## H at an interstitial site in amorphous Sn-Zn oxide (Sn:Zn = 1:2 at. ratio)
HISS results
remark: a learned potential made the glass; the activation energy is too high, to judge by measurements on In-Ga-Zn oxides
standard deviation among samples of the long-range migration barrier measured from the deepest site, charge +1: 0.29 eV

## amorphous indium tin zinc oxide (In:Sn:Zn = 3:1:2 in atomic ratio) with interstitial hydrogen
HISS results
remark: a learned potential made the glass; the activation energy is too high, to judge by measurements on In-Ga-Zn oxides
standard deviation among samples of the long-range migration barrier measured from the deepest site, charge +1: 0.11 eV

## interstitial H in amorphous In-Si oxide (In:Si = 5:1)
r²SCAN results
remark: a learned potential made the glass; the activation energy is too high, to judge by measurements on In-Ga-Zn oxides
standard deviation among samples of the long-range migration barrier measured from the deepest site, charge +1: 0.18 eV

## interstitial H in amorphous In-Zn oxide (In:Zn = 5:1)
r²SCAN results
remark: a learned potential made the glass; the activation energy is too high, to judge by measurements; some of HISS's saddles weren't converged
standard deviation among samples of the long-range migration barrier measured from the deepest site, charge +1: 0.10 eV